Simulation summary

A Cu interstitial defect paired with an In-on-Hf substitution in monoclinic hafnium dioxide (P2₁/c) (charge -1, spin 1/2, about C1 symmetry, nucleus: O with 4 Hf at 2.09 to 2.30 Å and 1 Cu at 2.27 Å, 2.27 Å from the atom with the most spin) was studied in HSE06 (remark: this charge is never the stable one), where its ¹⁷O A_iso equals -47.8 MHz, its ¹⁷O dipolar hyperfine coupling T (A∥ = a_iso + 2T) equals -9.73 MHz, its C_Q(¹⁷O) equals 1.10 MHz, its nuclear quadrupole coupling asymmetry η equals 0.26, its integrated spin magnetization in the atom's Voronoi volume equals 0.072 electrons and its s-projected spin magnetization within the atom's PAW sphere equals 0.005 electrons. A Zn-on-Al substitution paired with a N-on-O substitution in sapphire (aluminium oxide) (charge +1, spin 1/2, about C1 symmetry, nucleus: O with 1 N at 1.42 Å, 1 Zn at 1.97 Å and 2 Al at 1.99 to 2.16 Å, 1.42 Å from the atom with the most spin) was studied in r2SCAN on HSE06 geometries (remark: this charge is never the stable one; in a test radical the isotropic part was over 25% off the all-electron value), where its ¹⁷O A_iso equals -23.5 MHz and its ¹⁷O dipolar hyperfine coupling T (A∥ = a_iso + 2T) equals -22.4 MHz.